DFT results

1. amorphous SiO2 surface with 1.4 free OH/nm², etch step (*O)2SiF2 + HCl(g) → (*O)SiClF2 + *OH (HCl breaking the Si-O back bond; once the site has reacted with 1 HF), at the Si that starts bonded to F at 1.58, F at 1.58, O at 1.59 and O at 1.60 Å, whose 1.60 Å bond breaks, 1.45 nm² cell: HSE06-D3(BJ)//r²SCAN+rVV10 with a ωB97M-V cluster correction (remark: r2SCAN+rVV10 missed its lab check on barriers; one patch of a glass that a learned potential made; one site of one small amorphous model; the surface is metastable, as it has a lower form) activation energy from the adsorbed state 1.29 eV, saddle-point energy relative to the separated-reactant asymptote 0.95 eV, activation energy of the reverse reaction 0.76 eV, effective barrier (largest energy rise from an earlier to a later state along the pathway) 1.29 eV
2. otherwise Br-passivated Si(001)-2×1 surface, reaction Si2H6(g) → SiH3* + SiH3* (dissociative adsorption) at the two atoms of one dimer (bare Si and bare Si), 2.36 nm² cell: rev-vdW-DF2//r²SCAN+rVV10 (remark: r2SCAN+rVV10 missed its lab check on barriers) activation energy from the adsorbed state 0.74 eV, ΔE_TS with reactants at infinite separation as reference 0.16 eV, reverse reaction barrier 2.46 eV, overall reaction barrier, maximum energy rise from any state to a subsequent state 0.74 eV